Simulation summary

Sr2NbTiO6 [P4/mmm], at 4 GPa | optB86b-vdW | N(E) within ~0.2 eV of EF: 0.188 states/eV per atom
PtMo [P-6m2], (0001) in-plane biaxial strain of -1% | MEAM (force field) (remark: without LO-TO splitting) | highest-frequency Γ mode without LO–TO splitting: 338 cm-1
ScInN2 [P3m1] | r²SCAN | cell volume per atom: 15.0 Å3/atom
NbTaNa2O6 [P4/mmm] | GGA-PBE (remark: doubtful) | hole effective mass mh* harmonically averaged over directions: 1.649 m0